Computed values

amorphous Al2O3 with 7.2 OH per nm², reaction OH* + HCOOH → O2CH* + H2O, 1.11 nm² cell, gas at 10 Pa | transition-state theory on rev-vdW-DF2//r²SCAN+rVV10 (remark: this method missed its lab check on sticking probabilities; includes a surface proton's move; one patch of a glass that a learned potential made; the slab has a lower form; with estimated vibrations) | Arrhenius activation energy of the reaction from the adsorbed state at 250 °C 0.25 eV | log k (base 10, k in s⁻¹) for the surface reaction from the adsorbed state at 250 °C 10.7
a-SiO₂ (4.1 OH/nm²), reaction O-H* + Ru(EtCp)2 → O-Ru(EtCp)* + EtCpH (Ru(EtCp)2 = bis(ethylcyclopentadienyl)ruthenium) at a full inhibitor layer of acetylacetone (enol) (bound by Hacac → C5H7O2* + H*; 0.7 per nm²), 1.45 nm² cell, gas at 10 Pa | transition-state theory on ωB97M-V//r²SCAN+rVV10 (remark: not checked against measurements; one patch of a glass that a learned potential made; the slab has a lower form; with estimated vibrations) | Arrhenius activation energy of the reaction from the adsorbed state at 250 °C 2.26 eV | log k (base 10, k in s⁻¹) for the surface reaction from the adsorbed state at 250 °C -10.7 | log k_b (base 10, backward reaction, s⁻¹) at 250 °C 1.5 | Arrhenius activation energy for desorption of the gaseous product at 250 °C 1.89 eV | log10 k in s⁻¹ for the product desorption step at 250 °C -0.5 | log10 of the forward rate per site in s⁻¹ at 250 °C, ignoring the reverse reaction -15.1
clean W(110), reaction Hf(OtBu)4 → C16H35HfO4* + H* (by C-H scission; Hf(OtBu)4 = tetrakis(tert-butoxo)hafnium), 1.48 nm² cell, gas at 10 Pa | transition-state theory on r²SCAN+rVV10 (remark: this method missed its lab check on sticking probabilities) | Arrhenius activation energy of the reaction from the adsorbed state at 250 °C 0.36 eV | log10 of the first-order pre-exponential factor for reaction of the adsorbed species in s⁻¹ at 250 °C 13.2 | log k (base 10, k in s⁻¹) for the surface reaction from the adsorbed state at 250 °C 9.8 | log k_b (base 10, backward reaction, s⁻¹) at 250 °C 2.5 | log10 of the reaction probability per surface collision at 250 °C 0.0
F-terminated amorphous HfO₂ (6.7 F nm⁻²), reaction F* + SiMe3(NMe2) → NMe2* + SiMe3F (SiMe3(NMe2) = (dimethylamino)trimethylsilane), 1.19 nm² cell, gas at 10 Pa | transition-state theory on ωB97M-V//r²SCAN+rVV10 (remark: r2SCAN+rVV10 missed its lab check on sticking probabilities; one patch of a glass that a learned potential made; the slab has a lower form) | Arrhenius activation energy of the reaction from the adsorbed state at 250 °C 1.66 eV | log k (base 10, k in s⁻¹) for the surface reaction from the adsorbed state at 250 °C -3.1 | log k_b (base 10, backward reaction, s⁻¹) at 250 °C 6.1 | log10 of the reaction probability per surface collision at 250 °C -7.8
a-Si₃N₄ with 4.3 NH₂/nm² and 4.3 NH/nm², reaction MoF6 → MoF5* + F* at a full inhibitor layer of acetic acid (bound by AcOH + NH2* → C2H3O2* + NH3; 4.3 per nm²), less one molecule per cell,, 1.16 nm² cell, gas at 10 Pa | transition-state theory on r²SCAN+rVV10 (remark: not checked against measurements; its edge-sharing tetrahedra may be unusually reactive; one patch of a glass that a learned potential made; the slab has a lower form; with estimated vibrations) | Arrhenius activation energy of the reaction from the adsorbed state at 400 °C 0.60 eV | log10 of the first-order pre-exponential factor for reaction of the adsorbed species in s⁻¹ at 400 °C 12.8 | log k (base 10, k in s⁻¹) for the surface reaction from the adsorbed state at 400 °C 8.2 | log k_b (base 10, backward reaction, s⁻¹) at 400 °C 5.9 | log10 of the forward rate per site in s⁻¹ at 400 °C, ignoring the reverse reaction 1.7
clean Ru(0001), reaction SiH(NMe2)3 → Si(NMe2)3* + H* (SiH(NMe2)3 = tris(dimethylamino)silane) at a full inhibitor layer of (dimethylamino)trimethylsilane (bound by SiMe3(NMe2) → SiC5H14N* + ½ H2; 1.9 per nm²), 1.57 nm² cell, gas at 10 Pa | transition-state theory on rev-vdW-DF2//r²SCAN+rVV10 (remark: not checked against measurements; from a constrained structure, not a true saddle; the inhibitors move aside, over an unknown barrier; the top may be a constrained point on the way into the layer; with estimated vibrations) | Arrhenius activation energy of the reaction from the adsorbed state at 250 °C 0.85 eV | log k (base 10, k in s⁻¹) for the surface reaction from the adsorbed state at 250 °C 3.9 | log k_b (base 10, backward reaction, s⁻¹) at 250 °C 1.7 | log10 of the reaction probability per surface collision at 250 °C -10.7
clean Mo(110), reaction Ru(tmm)(CO)3 → C7H5O3Ru* + H* (by C-H scission; Ru(tmm)(CO)3 = tricarbonyl(trimethylenemethane)ruthenium) at a full inhibitor layer of butanal (bound by butanal → C4H7O* + ½ H2; 5.9 per nm²), less one molecule per cell,, 1.54 nm² cell, gas at 10 Pa | transition-state theory on rev-vdW-DF2//r²SCAN+rVV10 (remark: not checked against measurements; an unconfirmed saddle; the inhibitors move aside, over an unknown barrier; with estimated vibrations) | Arrhenius activation energy of the reaction from the adsorbed state at 250 °C 1.90 eV | log k (base 10, k in s⁻¹) for the surface reaction from the adsorbed state at 250 °C -7.7 | log k_b (base 10, backward reaction, s⁻¹) at 250 °C -5.6 | log10 of the reaction probability per surface collision at 250 °C -23.6
bare TiN(100) surface, reaction Mo(NMe2)4 → C8H23MoN4* + H* (by C-H scission, on the surface's metal atoms; Mo(NMe2)4 = tetrakis(dimethylamido)molybdenum) at a full inhibitor layer of acetic acid (bound by AcOH → C2H3O2* + ½ H2; 5.6 per nm²), 1.78 nm² cell, gas at 10 Pa | transition-state theory on r²SCAN+rVV10 (remark: not checked against measurements; from a constrained structure, not a true saddle; its electronic state is in doubt; with estimated vibrations) | Arrhenius activation energy of the reaction from the adsorbed state at 250 °C 3.26 eV | log10 of the first-order pre-exponential factor for reaction of the adsorbed species in s⁻¹ at 250 °C 8.0 | log k (base 10, k in s⁻¹) for the surface reaction from the adsorbed state at 250 °C -23.4